When the gas-phase reaction MoOF4 + H2 → Mo(O)HF3 + HF is calculated with CCSD(T)//PBE0-D3(BJ) (remark: not checked against measurements), the one-step enthalpic barrier at 298 K, measured from the isolated reactants is 164.5 kJ mol⁻¹. When an O atom (bonded to 1 Ga and 3 Zn at 1.84 to 2.12 Å) in non-crystalline Ga-Zn oxide of metal composition Ga:Zn = 1:1 (sample 2, generated by quenching, no defect introduced) is calculated with r2SCAN (remark: such values missed their lab check; a learned potential made the glass), the NQCC C_Q for ¹⁷O is -3.80 MHz and the quadrupolar asymmetry parameter η_Q is 0.63.